* ZrO2:Sn (Pca2₁, Sn on 6.25% of cation sites), (001) film at -2% biaxial strain, one quasi-random Zr30Sn2O64 cell, single domain, axis 1 the long one and 3 along the polarization as counted from fluorite: PBEsol (remark: not checked against measurements) elastic stiffness C44 86 GPa, elastic stiffness C55 92 GPa, elastic stiffness C66 137 GPa
* sinoite (Si2N2O), nickel incorporated on the silicon sublattice (Ni_Si), charge -2, spin 1, about C1 symmetry, nucleus: Si with 1 O at 1.57 Å and 3 N at 1.74 to 1.75 Å, 3.06 Å from the atom with the most spin: HSE06 (remark: the isotropic part lacks core polarization) ²⁹Si HFC Axx (principal value of smallest magnitude) -7.21 MHz, intermediate-magnitude principal value of the ²⁹Si hyperfine tensor -7.55 MHz, silicon-29 hyperfine interaction along the principal axis of strongest coupling -9.91 MHz